Relaxed structures from a DFT study of interstitial B at the 30° Shockley partial in Ge (Fd-3m)

They can include metastable forms and reference structures, such as a clean host or a free molecule. Learned potentials proposed many of the starting structures, and made any amorphous part.

The defect in the perfect supercell (BGe576, net moment 1 μB), relaxed in r2SCAN:
577
Lattice="20.8635 -19.6703 0 20.8635 19.6703 0 0 0 16.0607" pbc="T T T"
Ge 20.879 -17.204 0.001
Ge 23.194 -16.389 0.001
Ge 16.226 -13.937 -0.001
Ge 23.182 -13.932 0.001
Ge 18.545 -13.114 -0.001
Ge 25.497 -13.117 0.002
Ge 18.54 -10.656 0
Ge 25.485 -10.661 0.004
Ge 13.907 -9.838 -0.001
Ge 20.857 -9.836 0.002
Ge 27.799 -9.847 0.006
Ge 13.907 -7.379 -0.001
Ge 20.852 -7.378 0.002
Ge 27.783 -7.39 0.009
Ge 9.277 -6.558 -0.001
Ge 16.223 -6.558 0
Ge 23.168 -6.557 0.004
Ge 30.091 -6.569 0.019
Ge 9.281 -4.099 -0.002
Ge 16.223 -4.099 -0.001
Ge 23.157 -4.099 0.004
Ge 4.661 -3.277 0
Ge 11.595 -3.277 -0.001
Ge 18.537 -3.277 0.001
Ge 25.47 -3.279 0.008
Ge 4.65 -0.819 -0.001
Ge 11.595 -0.819 0
Ge 18.541 -0.818 0.001
Ge 25.486 -0.821 0.004
Ge 39.443 -0.81 0.002
Ge 0.028 0.009 0.002
Ge 6.966 0.001 0
Ge 13.911 0.003 0
Ge 20.858 0.002 0.002
Ge 27.803 0 0.007
Ge 34.775 -0.028 0.001
Ge 6.961 2.459 0
Ge 13.911 2.462 0
Ge 20.861 2.461 0.001
Ge 27.812 2.458 0.002
Ge 9.278 3.279 0.002
Ge 16.227 3.284 0.001
Ge 23.179 3.279 0.001
Ge 30.132 3.275 0.001
Ge 9.273 5.736 0.002
Ge 16.228 5.743 0.001
Ge 23.182 5.738 0
Ge 30.135 5.733 -0.001
Ge 11.592 6.558 0.004
Ge 18.546 6.561 0
Ge 25.5 6.557 0
Ge 11.586 9.016 0.003
Ge 18.549 9.019 0
Ge 25.502 9.014 -0.001
Ge 13.908 9.847 -0.001
Ge 20.868 9.837 -0.001
Ge 27.82 9.833 -0.001
Ge 13.9 12.312 0.005
Ge 20.876 12.295 -0.001
Ge 27.824 12.292 -0.002
Ge 23.194 13.114 0
Ge 23.212 15.572 0.002
Ge 18.68 16.399 0.04
Ge 29.966 -4.11 0.074
Ge 37.253 -4.096 0.082
Ge 32.247 -3.284 0.11
Ge 19.709 -16.392 2.006
Ge 19.703 -13.934 2.007
Ge 26.661 -13.933 2.009
Ge 15.066 -13.117 2.006
Ge 22.02 -13.115 2.009
Ge 15.065 -10.658 2.007
Ge 22.012 -10.658 2.01
Ge 28.97 -10.657 2.01
Ge 10.432 -9.839 2.006
Ge 17.381 -9.836 2.008
Ge 24.327 -9.839 2.012
Ge 31.288 -9.837 2.011
Ge 10.435 -7.38 2.005
Ge 17.379 -7.378 2.008
Ge 24.319 -7.382 2.014
Ge 31.277 -7.379 2.015
Ge 12.75 -6.558 2.006
Ge 19.695 -6.557 2.01
Ge 26.631 -6.562 2.019
Ge 33.598 -6.56 2.015
Ge 5.813 -4.099 2.008
Ge 12.753 -4.099 2.005
Ge 19.69 -4.098 2.01
Ge 26.578 -4.105 2.042
Ge 33.6 -4.107 1.996
Ge 8.127 -3.279 2.007
Ge 15.066 -3.277 2.006
Ge 22.005 -3.277 2.013
Ge 35.925 -3.269 1.985
Ge 1.183 -0.815 2.011
Ge 8.123 -0.82 2.007
Ge 15.068 -0.818 2.007
Ge 22.013 -0.819 2.011
Ge 28.96 -0.821 2.016
Ge 35.941 -0.816 2.01
Ge 3.496 0.005 2.009
Ge 10.439 0.001 2.008
Ge 17.384 0.004 2.008
Ge 24.331 0.001 2.012
Ge 31.289 -0.007 2.008
Ge 38.263 0.001 2.003
Ge 3.489 2.462 2.009
Ge 10.437 2.459 2.009
Ge 17.386 2.463 2.008
Ge 24.336 2.459 2.009
Ge 31.292 2.453 2.007
Ge 38.255 2.459 2.005
Ge 5.805 3.28 2.009
Ge 12.753 3.28 2.009
Ge 19.703 3.282 2.008
Ge 26.655 3.278 2.01
Ge 33.614 3.268 2.002
Ge 12.751 5.738 2.01
Ge 19.705 5.741 2.008
Ge 26.658 5.736 2.008
Ge 33.613 5.729 2.004
Ge 8.114 6.556 2.01
Ge 15.068 6.562 2.008
Ge 22.023 6.558 2.007
Ge 28.976 6.553 2.007
Ge 15.068 9.021 2.007
Ge 22.026 9.016 2.006
Ge 28.979 9.012 2.006
Ge 17.388 9.84 2.007
Ge 24.345 9.835 2.007
Ge 17.388 12.3 2.003
Ge 24.35 12.292 2.007
Ge 19.716 13.114 2.006
Ge 26.667 13.113 2.007
Ge 19.789 15.571 2.043
Ge 22.087 16.398 2.026
Ge 28.869 -3.277 2.072
Ge 20.87 -17.212 4.013
Ge 23.187 -16.391 4.015
Ge 16.225 -13.937 4.013
Ge 23.182 -13.934 4.015
Ge 18.542 -13.116 4.015
Ge 25.499 -13.113 4.016
Ge 11.591 -10.661 4.013
Ge 18.538 -10.658 4.015
Ge 25.494 -10.656 4.017
Ge 13.906 -9.838 4.014
Ge 20.854 -9.837 4.017
Ge 27.811 -9.836 4.018
Ge 13.906 -7.379 4.014
Ge 20.849 -7.379 4.018
Ge 27.805 -7.378 4.02
Ge 9.279 -6.559 4.013
Ge 16.221 -6.557 4.015
Ge 23.163 -6.558 4.021
Ge 30.122 -6.556 4.023
Ge 9.289 -4.101 4.011
Ge 16.219 -4.098 4.014
Ge 23.141 -4.1 4.031
Ge 30.12 -4.099 4.023
Ge 37.09 -4.097 3.998
Ge 4.67 -3.277 4.022
Ge 11.601 -3.278 4.013
Ge 18.531 -3.276 4.015
Ge 25.448 -3.277 4.043
Ge 32.449 -3.28 4.014
Ge 4.653 -0.819 4.016
Ge 11.597 -0.819 4.015
Ge 18.539 -0.817 4.017
Ge 25.487 -0.819 4.021
Ge 32.452 -0.823 4.016
Ge 39.42 -0.82 4.012
Ge 0.011 0.001 4.013
Ge 6.968 0.002 4.016
Ge 13.912 0.003 4.015
Ge 20.856 0.004 4.017
Ge 27.807 0.003 4.023
Ge 34.771 -0.002 4.016
Ge 6.963 2.46 4.016
Ge 13.912 2.461 4.016
Ge 20.86 2.462 4.016
Ge 27.812 2.46 4.019
Ge 34.773 2.455 4.013
Ge 9.279 3.28 4.017
Ge 16.228 3.283 4.016
Ge 23.178 3.281 4.016
Ge 30.133 3.274 4.016
Ge 37.092 3.275 4.013
Ge 9.275 5.738 4.017
Ge 16.228 5.742 4.015
Ge 23.182 5.738 4.014
Ge 30.136 5.733 4.014
Ge 11.592 6.559 4.017
Ge 18.546 6.561 4.015
Ge 25.5 6.556 4.015
Ge 32.454 6.55 4.013
Ge 11.589 9.018 4.018
Ge 18.548 9.019 4.014
Ge 25.504 9.013 4.013
Ge 13.907 9.838 4.016
Ge 20.868 9.834 4.015
Ge 27.822 9.832 4.014
Ge 13.908 12.296 4.018
Ge 20.872 12.291 4.013
Ge 27.826 12.29 4.013
Ge 16.227 13.117 4.012
Ge 23.192 13.112 4.015
Ge 23.224 15.57 4.028
Ge 18.555 16.392 4.006
Ge 19.708 -16.392 6.021
Ge 19.704 -13.934 6.021
Ge 26.661 -13.932 6.023
Ge 15.066 -13.117 6.021
Ge 22.021 -13.114 6.022
Ge 15.063 -10.659 6.022
Ge 22.016 -10.656 6.023
Ge 28.974 -10.654 6.025
Ge 10.433 -9.84 6.021
Ge 17.379 -9.837 6.022
Ge 24.334 -9.836 6.024
Ge 31.291 -9.833 6.026
Ge 10.435 -7.381 6.021
Ge 17.376 -7.379 6.023
Ge 24.328 -7.378 6.025
Ge 31.289 -7.375 6.027
Ge 12.75 -6.558 6.022
Ge 19.69 -6.557 6.025
Ge 26.645 -6.557 6.027
Ge 33.608 -6.554 6.025
Ge 5.835 -4.101 6.018
Ge 12.752 -4.099 6.022
Ge 19.676 -4.098 6.026
Ge 26.643 -4.099 6.028
Ge 33.61 -4.096 6.028
Ge 8.142 -3.278 6.02
Ge 15.066 -3.277 6.023
Ge 21.984 -3.275 6.028
Ge 28.967 -3.279 6.032
Ge 35.935 -3.279 6.016
Ge 1.173 -0.819 6.019
Ge 8.128 -0.819 6.021
Ge 15.068 -0.818 6.023
Ge 22.012 -0.817 6.025
Ge 28.971 -0.821 6.027
Ge 35.936 -0.822 6.02
Ge 3.49 0.001 6.02
Ge 10.442 0.003 6.023
Ge 17.383 0.005 6.025
Ge 24.33 0.005 6.026
Ge 31.292 -0.004 6.026
Ge 38.255 -0.001 6.018
Ge 3.485 2.459 6.021
Ge 10.439 2.461 6.023
Ge 17.385 2.463 6.024
Ge 24.335 2.462 6.024
Ge 31.294 2.455 6.023
Ge 38.254 2.457 6.019
Ge 5.802 3.28 6.022
Ge 12.755 3.282 6.024
Ge 19.702 3.283 6.024
Ge 26.654 3.281 6.025
Ge 33.613 3.275 6.021
Ge 12.752 5.741 6.024
Ge 19.704 5.74 6.023
Ge 26.658 5.738 6.023
Ge 33.612 5.733 6.022
Ge 8.114 6.558 6.024
Ge 15.069 6.562 6.024
Ge 22.023 6.556 6.022
Ge 28.977 6.553 6.022
Ge 15.069 9.02 6.024
Ge 22.028 9.013 6.021
Ge 28.979 9.011 6.021
Ge 17.387 9.839 6.022
Ge 24.346 9.832 6.021
Ge 17.39 12.298 6.02
Ge 24.352 12.289 6.019
Ge 19.71 13.115 6.018
Ge 26.67 13.111 6.02
Ge 19.715 15.573 6.013
Ge 22.038 16.393 6.017
Ge 20.87 -17.211 8.027
Ge 23.188 -16.391 8.028
Ge 16.226 -13.935 8.028
Ge 23.182 -13.933 8.029
Ge 18.543 -13.114 8.028
Ge 25.5 -13.113 8.03
Ge 11.59 -10.66 8.03
Ge 18.539 -10.657 8.029
Ge 25.494 -10.655 8.031
Ge 13.906 -9.837 8.03
Ge 20.855 -9.836 8.03
Ge 27.812 -9.835 8.032
Ge 13.906 -7.379 8.03
Ge 20.85 -7.378 8.03
Ge 27.807 -7.377 8.032
Ge 9.279 -6.559 8.029
Ge 16.221 -6.557 8.031
Ge 23.165 -6.557 8.03
Ge 30.125 -6.556 8.034
Ge 9.288 -4.101 8.03
Ge 16.218 -4.098 8.033
Ge 23.149 -4.099 8.023
Ge 30.126 -4.098 8.038
Ge 37.097 -4.096 8.03
Ge 4.677 -3.277 8.014
Ge 11.6 -3.278 8.032
Ge 18.529 -3.275 8.035
Ge 25.458 -3.276 8.018
Ge 32.455 -3.279 8.046
Ge 4.655 -0.818 8.024
Ge 11.597 -0.819 8.031
Ge 18.539 -0.817 8.032
Ge 25.489 -0.818 8.031
Ge 32.456 -0.822 8.034
Ge 39.423 -0.82 8.022
Ge 0.014 0.002 8.025
Ge 6.969 0.003 8.027
Ge 13.912 0.003 8.031
Ge 20.856 0.004 8.033
Ge 27.809 0.003 8.032
Ge 34.774 -0.001 8.028
Ge 6.964 2.461 8.028
Ge 13.912 2.462 8.031
Ge 20.86 2.462 8.032
Ge 27.813 2.46 8.03
Ge 34.775 2.457 8.029
Ge 9.28 3.281 8.03
Ge 16.227 3.285 8.033
Ge 23.178 3.281 8.032
Ge 30.134 3.275 8.031
Ge 37.093 3.277 8.027
Ge 9.276 5.739 8.031
Ge 16.227 5.744 8.033
Ge 23.182 5.738 8.03
Ge 30.136 5.733 8.03
Ge 11.593 6.561 8.032
Ge 18.546 6.561 8.031
Ge 25.5 6.556 8.031
Ge 32.454 6.552 8.03
Ge 11.59 9.019 8.033
Ge 18.548 9.02 8.029
Ge 25.504 9.014 8.03
Ge 13.908 9.839 8.032
Ge 20.869 9.834 8.027
Ge 27.822 9.832 8.029
Ge 13.911 12.297 8.029
Ge 20.874 12.291 8.022
Ge 27.826 12.29 8.028
Ge 16.23 13.117 8.03
Ge 23.194 13.113 8.025
Ge 23.233 15.571 8.002
Ge 18.562 16.393 8.022
Ge 19.711 -16.39 10.035
Ge 19.704 -13.933 10.035
Ge 26.662 -13.931 10.037
Ge 15.067 -13.114 10.035
Ge 22.021 -13.114 10.036
Ge 15.065 -10.657 10.036
Ge 22.014 -10.657 10.036
Ge 28.972 -10.655 10.039
Ge 10.432 -9.839 10.038
Ge 17.381 -9.835 10.037
Ge 24.329 -9.838 10.037
Ge 31.29 -9.835 10.041
Ge 10.434 -7.38 10.037
Ge 17.38 -7.377 10.037
Ge 24.322 -7.381 10.037
Ge 31.283 -7.377 10.042
Ge 12.75 -6.558 10.038
Ge 19.695 -6.556 10.038
Ge 26.636 -6.561 10.035
Ge 33.604 -6.559 10.035
Ge 5.814 -4.099 10.032
Ge 12.752 -4.099 10.04
Ge 19.691 -4.098 10.038
Ge 26.596 -4.104 10.019
Ge 8.128 -3.278 10.035
Ge 15.065 -3.277 10.04
Ge 22.005 -3.277 10.037
Ge 28.894 -3.276 10.002
Ge 35.945 -3.269 10.047
Ge 1.187 -0.814 10.027
Ge 8.123 -0.82 10.036
Ge 15.068 -0.818 10.039
Ge 22.014 -0.819 10.039
Ge 28.965 -0.82 10.039
Ge 35.948 -0.815 10.03
Ge 3.499 0.006 10.031
Ge 10.439 0.002 10.038
Ge 17.384 0.004 10.04
Ge 24.331 0.002 10.039
Ge 31.294 -0.005 10.042
Ge 38.268 0.003 10.031
Ge 3.49 2.463 10.034
Ge 10.437 2.46 10.038
Ge 17.386 2.463 10.04
Ge 24.337 2.459 10.038
Ge 31.294 2.454 10.039
Ge 38.257 2.46 10.034
Ge 5.806 3.282 10.036
Ge 12.753 3.282 10.039
Ge 19.703 3.282 10.04
Ge 26.655 3.278 10.039
Ge 33.614 3.273 10.038
Ge 12.752 5.741 10.039
Ge 19.705 5.741 10.038
Ge 26.658 5.736 10.038
Ge 33.614 5.732 10.038
Ge 8.115 6.558 10.038
Ge 15.068 6.566 10.042
Ge 22.023 6.558 10.038
Ge 28.977 6.554 10.038
Ge 15.067 9.027 10.044
Ge 22.027 9.016 10.035
Ge 28.979 9.012 10.037
Ge 17.39 9.842 10.038
Ge 24.345 9.835 10.036
Ge 17.392 12.301 10.037
Ge 24.351 12.293 10.033
Ge 19.721 13.115 10.029
Ge 26.668 13.113 10.034
Ge 19.812 15.571 9.974
Ge 22.103 16.399 10.004
Ge 33.62 -4.107 10.059
Ge 37.296 -4.092 11.934
Ge 20.882 -17.2 12.04
Ge 23.197 -16.386 12.042
Ge 16.226 -13.934 12.042
Ge 23.184 -13.929 12.043
Ge 18.545 -13.113 12.043
Ge 25.499 -13.115 12.044
Ge 11.591 -10.66 12.045
Ge 18.54 -10.655 12.044
Ge 25.488 -10.658 12.044
Ge 13.907 -9.838 12.045
Ge 20.857 -9.835 12.045
Ge 27.802 -9.843 12.045
Ge 13.907 -7.379 12.045
Ge 20.852 -7.377 12.046
Ge 27.79 -7.386 12.044
Ge 9.277 -6.558 12.044
Ge 16.223 -6.557 12.046
Ge 23.168 -6.557 12.046
Ge 30.103 -6.567 12.043
Ge 9.281 -4.099 12.044
Ge 16.223 -4.099 12.046
Ge 23.158 -4.099 12.046
Ge 30.003 -4.105 12.005
Ge 4.661 -3.277 12.041
Ge 11.595 -3.277 12.046
Ge 18.537 -3.277 12.047
Ge 25.47 -3.279 12.044
Ge 32.294 -3.28 11.964
Ge 4.651 -0.819 12.042
Ge 11.595 -0.819 12.046
Ge 18.541 -0.818 12.047
Ge 25.487 -0.82 12.046
Ge 39.454 -0.808 12.027
Ge 0.035 0.014 12.037
Ge 6.966 0.001 12.044
Ge 13.911 0.003 12.046
Ge 20.858 0.002 12.047
Ge 27.805 -0.001 12.046
Ge 34.782 -0.017 12.04
Ge 34.774 2.448 12.046
Ge 6.961 2.459 12.044
Ge 13.911 2.462 12.047
Ge 20.861 2.461 12.046
Ge 27.813 2.457 12.047
Ge 9.278 3.28 12.045
Ge 16.227 3.284 12.047
Ge 23.179 3.28 12.046
Ge 30.132 3.275 12.045
Ge 37.096 3.278 12.042
Ge 9.273 5.738 12.046
Ge 16.228 5.743 12.047
Ge 23.182 5.738 12.045
Ge 30.135 5.733 12.045
Ge 11.592 6.561 12.047
Ge 18.547 6.561 12.046
Ge 25.5 6.557 12.046
Ge 32.454 6.552 12.045
Ge 11.587 9.02 12.049
Ge 18.55 9.019 12.044
Ge 25.503 9.015 12.044
Ge 20.869 9.836 12.043
Ge 27.82 9.833 12.044
Ge 13.906 12.324 12.046
Ge 20.878 12.294 12.038
Ge 27.823 12.292 12.043
Ge 23.195 13.115 12.041
Ge 23.212 15.573 12.037
Ge 18.714 16.404 11.971
Ge 32.447 -0.828 12.06
Ge 13.908 9.856 12.053
Ge 16.243 13.129 12.054
Ge 36.581 -3.077 14.022
Ge 1.177 -0.818 14.05
Ge 36.032 -0.691 14.05
Ge 38.344 0.082 14.043
Ge 38.298 2.519 14.049
Ge 17.406 12.296 14.05
Ge 19.726 13.116 14.048
Ge 19.758 15.573 14.042
Ge 19.745 -16.355 14.051
Ge 19.721 -13.908 14.051
Ge 26.646 -13.949 14.053
Ge 15.067 -13.118 14.052
Ge 22.034 -13.099 14.053
Ge 15.065 -10.659 14.052
Ge 28.935 -10.693 14.055
Ge 22.021 -10.646 14.053
Ge 10.432 -9.838 14.052
Ge 17.382 -9.837 14.053
Ge 24.336 -9.831 14.054
Ge 31.199 -7.46 14.063
Ge 10.434 -7.38 14.052
Ge 17.38 -7.379 14.053
Ge 24.326 -7.375 14.055
Ge 33.51 -6.685 14.057
Ge 12.75 -6.558 14.053
Ge 19.695 -6.557 14.054
Ge 26.64 -6.558 14.056
Ge 32.965 -4.298 14.084
Ge 5.813 -4.098 14.051
Ge 12.752 -4.099 14.053
Ge 19.692 -4.099 14.054
Ge 26.618 -4.1 14.055
B 34.774 -3.689 14.06
Ge 8.126 -3.277 14.052
Ge 15.067 -3.277 14.053
Ge 22.006 -3.278 14.055
Ge 28.924 -3.279 14.063
Ge 8.123 -0.819 14.052
Ge 15.068 -0.818 14.054
Ge 22.015 -0.819 14.055
Ge 28.955 -0.822 14.058
Ge 3.492 -0.001 14.051
Ge 10.438 0.003 14.053
Ge 17.384 0.004 14.055
Ge 24.332 0 14.055
Ge 31.275 -0.002 14.056
Ge 3.482 2.455 14.052
Ge 10.436 2.461 14.054
Ge 17.386 2.462 14.054
Ge 24.337 2.459 14.054
Ge 31.291 2.457 14.053
Ge 5.796 3.269 14.053
Ge 12.753 3.283 14.054
Ge 19.703 3.282 14.054
Ge 26.654 3.278 14.055
Ge 33.612 3.27 14.052
Ge 12.751 5.742 14.055
Ge 19.705 5.74 14.054
Ge 26.658 5.736 14.053
Ge 33.613 5.73 14.052
Ge 8.096 6.53 14.055
Ge 15.068 6.564 14.054
Ge 22.023 6.558 14.053
Ge 28.976 6.554 14.053
Ge 15.07 9.024 14.054
Ge 22.027 9.016 14.052
Ge 28.978 9.012 14.052
Ge 10.382 9.773 14.058
Ge 17.39 9.838 14.053
Ge 24.345 9.836 14.052
Ge 24.349 12.294 14.051
Ge 26.667 13.113 14.051
Ge 22.064 16.394 14.051
Ge 16.235 13.122 16.046
Ge 11.591 -10.66 16.059
Ge 32.439 -0.834 16.052
Ge 34.773 2.44 16.053
Ge 37.094 3.275 16.057
Ge 32.453 6.551 16.059
